First-principles data

With HSE06, we obtain for wz-GaN:Li,Si with 8.33% Li and 16.7% Si as percentages of all cation sites (stress-free, one quasi-random Ga36Si8Li4N48 cell) (remark: not checked against measurements) a longitudinal sound velocity v<sub>33</sub>^D of 8.45 km s⁻¹. With r2SCAN, we obtain for Nd-substituted wurtzite AlN (25% cation-site substitution) (stress-free, one quasi-random Al36Nd12N48 cell) a longitudinal sound velocity v<sub>33</sub>^D of 7.85 km s⁻¹. Calculations on Y-substituted wurtzite AlN (8.33% cation-site substitution) ((0001) film at +2% biaxial strain, one quasi-random Al44Y4N48 cell) with r2SCAN (remark: not checked against measurements) yield a longitudinal sound velocity v<sub>33</sub>^D of 9.79 km s⁻¹. Calculations on wurtzite GaN with germanium substituted on 18.8% of cation sites and a compensating cation-vacancy concentration of 6.25% of cation sites (stress-free, one quasi-random Ga36Ge9N48 cell) with r2SCAN (remark: not checked against measurements) yield a longitudinal sound velocity v<sub>33</sub>^D of 7.81 km s⁻¹. With r2SCAN+rVV10, we obtain for Cd-substituted wurtzite ZnO (16.7% cation-site substitution) (stress-free, one quasi-random Zn40Cd8O48 cell) (remark: not checked against measurements) a longitudinal sound velocity v<sub>33</sub>^D of 6.03 km s⁻¹. Calculations on wurtzite Zn<sub>0.67</sub>Mg<sub>0.33</sub>O with zirconium substituted on 2.08% of cation sites and a compensating cation-vacancy concentration of 2.08% of cation sites (stress-free, one quasi-random Zn30Mg16ZrO48 cell) with LDA (remark: not checked against measurements) yield a longitudinal sound velocity v<sub>33</sub>^D of 6.17 km s⁻¹. With r2SCAN+rVV10, we obtain for the wurtzite polymorph of Zn0.67Mg0.33O with S substituting for 2.08 of every 100 anions (fully relaxed, single Zn32Mg16O47S SQS) (remark: not checked against measurements) a longitudinal sound velocity v<sub>33</sub>^D of 6.82 km s⁻¹. With LDA, we obtain for wz-AlN:In,Y with 4.17% In and 4.17% Y as percentages of all cation sites (stress-free, one quasi-random Al44In2Y2N48 cell) a longitudinal sound velocity v<sub>33</sub>^D of 10.02 km s⁻¹. Calculations on Y-substituted wurtzite AlN (33.3% cation-site substitution) ((0001) film at +3% biaxial strain, one quasi-random Al32Y16N48 cell) with PBEsol (remark: not checked against measurements) yield a longitudinal sound velocity v<sub>33</sub>^D of 7.60 km s⁻¹. With HSE06, we obtain for wurtzite Al0.83Sc0.17N with La on 16.7% of the cation sites (stress-free, one quasi-random Al32Sc8La8N48 cell) a longitudinal sound velocity v<sub>33</sub>^D of 7.92 km s⁻¹. With r2SCAN+rVV10, we obtain for wurtzite AlN with 2.08% Mg on the cation sublattice and 2.08% O on the anion sublattice (stress-free, one quasi-random Al47MgN47O cell) a longitudinal sound velocity v<sub>33</sub>^D of 11.11 km s⁻¹. With r2SCAN+rVV10, we obtain for wurtzite GaN with Sc on 50% of the cation sites, with the dopants confined to every second basal plane (stress-free, Ga24Sc24N48 cell) (remark: not checked against measurements) a longitudinal sound velocity v<sub>33</sub>^D of 7.03 km s⁻¹. With PBEsol, we obtain for wz-GaN:Zn,Hf with 12.5% Zn and 12.5% Hf as percentages of all cation sites (stress-free, one quasi-random Ga36Zn6Hf6N48 cell) (remark: not checked against measurements) a longitudinal sound velocity v<sub>33</sub>^D of 6.59 km s⁻¹. With LDA, we obtain for wurtzite GaN with Li on 12.5% of the cation sites and P on 12.5% of the cation sites (stress-free, one quasi-random Ga36Li6P6N48 cell) (remark: not checked against measurements) a longitudinal sound velocity v<sub>33</sub>^D of 7.52 km s⁻¹. Calculations on wurtzite AlN with Li on 12.5% of the cation sites and Ta on 12.5% of the cation sites (stress-free, one quasi-random Al36Li6Ta6N48 cell) with HSE06 yield a longitudinal sound velocity v<sub>33</sub>^D of 7.01 km s⁻¹. With PBEsol, we obtain for wz-AlN:Ca,Si with 16.7% Ca and 16.7% Si as percentages of all cation sites ((0001) film at +1% biaxial strain, one quasi-random Al32Ca8Si8N48 cell) (remark: not checked against measurements) a longitudinal sound velocity v<sub>33</sub>^D of 9.37 km s⁻¹. Calculations on wz-GaN:Li,Nb with 16.7% Li and 16.7% Nb as percentages of all cation sites (stress-free, one quasi-random Ga32Li8Nb8N48 cell) with r2SCAN (remark: not checked against measurements; the gap is narrow, which makes responses unsure) yield a longitudinal sound velocity v<sub>33</sub>^D of 6.09 km s⁻¹. Calculations on wz-GaN:Sr,Si with 8.33% Sr and 8.33% Si as percentages of all cation sites (stress-free, one quasi-random Ga40Sr4Si4N48 cell) with r2SCAN+rVV10 (remark: not checked against measurements) yield a longitudinal sound velocity v<sub>33</sub>^D of 7.56 km s⁻¹. With r2SCAN+rVV10, we obtain for wz-GaN:Ca,Ti with 16.7% Ca and 16.7% Ti as percentages of all cation sites (stress-free, one quasi-random Ga32Ca8Ti8N48 cell) (remark: not checked against measurements) a longitudinal sound velocity v<sub>33</sub>^D of 7.08 km s⁻¹. Calculations on wurtzite GaN with Gd on 16.7% of the cation sites ((0001) film at -3% biaxial strain, one quasi-random Ga40Gd8N48 cell) with LDA (remark: not checked against measurements) yield a longitudinal sound velocity v<sub>33</sub>^D of 7.02 km s⁻¹. With PBEsol, we obtain for La-substituted wurtzite Al<sub>0.75</sub>Sc<sub>0.25</sub>N (16.7% cation-site substitution) ((0001) film at -2% biaxial strain, one quasi-random Al28Sc12La8N48 cell) (remark: not checked against measurements) a longitudinal sound velocity v<sub>33</sub>^D of 7.63 km s⁻¹. Calculations on wz-AlN:Ca,Ti with 8.33% Ca and 8.33% Ti as percentages of all cation sites ((0001) film at 0% biaxial strain, one quasi-random Al40Ca4Ti4N48 cell) with r2SCAN+rVV10 (remark: not checked against measurements) yield a longitudinal sound velocity v<sub>33</sub>^D of 9.92 km s⁻¹. Calculations on Sc-substituted wurtzite AlN (8.33% cation-site substitution) ((0001) film at -2% biaxial strain, one quasi-random Al44Sc4N48 cell) with LDA (remark: not checked against measurements) yield a longitudinal sound velocity v<sub>33</sub>^D of 10.74 km s⁻¹. With r2SCAN+rVV10, we obtain for wz-AlN:Mg,Zr with 8.33% Mg and 8.33% Zr as percentages of all cation sites ((0001) film at -1% biaxial strain, one quasi-random Al40Mg4Zr4N48 cell) (remark: not checked against measurements) a longitudinal sound velocity v<sub>33</sub>^D of 10.08 km s⁻¹. With HSE06, we obtain for Yb-substituted wurtzite AlN (16.7% cation-site substitution) (stress-free, one quasi-random Al40Yb8N48 cell) a longitudinal sound velocity v<sub>33</sub>^D of 8.20 km s⁻¹. Calculations on Gd-substituted wurtzite GaN (8.33% cation-site substitution) ((0001) film at +3% biaxial strain, one quasi-random Ga44Gd4N48 cell) with LDA (remark: not checked against measurements) yield a longitudinal sound velocity v<sub>33</sub>^D of 7.08 km s⁻¹. With LDA, we obtain for wurtzite Al<sub>0.75</sub>Sc<sub>0.25</sub>N doped with Be on 18.8% of cation sites and charge-compensated by vacancies on 6.25% of the N sites (stress-free, one quasi-random Al27Sc12Be9N45 cell) a longitudinal sound velocity v<sub>33</sub>^D of 8.28 km s⁻¹. Calculations on Ga-substituted wurtzite Al<sub>0.75</sub>Sc<sub>0.25</sub>N (8.33% cation-site substitution) ((0001) film at -2% biaxial strain, one quasi-random Al32Sc12Ga4N48 cell) with LDA (remark: not checked against measurements) yield a longitudinal sound velocity v<sub>33</sub>^D of 9.29 km s⁻¹. With PBEsol, we obtain for In-substituted wurtzite AlN (25% cation-site substitution) (stress-free, one quasi-random Al36In12N48 cell) a longitudinal sound velocity v<sub>33</sub>^D of 8.73 km s⁻¹. Calculations on wz-AlN:Mg,Si with 8.33% Mg and 8.33% Si as percentages of all cation sites ((0001) film at -2% biaxial strain, one quasi-random Al40Mg4Si4N48 cell) with r2SCAN (remark: not checked against measurements) yield a longitudinal sound velocity v<sub>33</sub>^D of 11.39 km s⁻¹. Calculations on wz-AlN:Zn,Zr with 16.7% Zn and 16.7% Zr as percentages of all cation sites ((0001) film at 0% biaxial strain, one quasi-random Al32Zn8Zr8N48 cell) with PBEsol (remark: not checked against measurements) yield a longitudinal sound velocity v<sub>33</sub>^D of 8.12 km s⁻¹. With r2SCAN+rVV10, we obtain for wurtzite AlN with Zn on 12.5% of the cation sites and Sn on 12.5% of the cation sites (stress-free, one quasi-random Al36Zn6Sn6N48 cell) a longitudinal sound velocity v<sub>33</sub>^D of 9.25 km s⁻¹.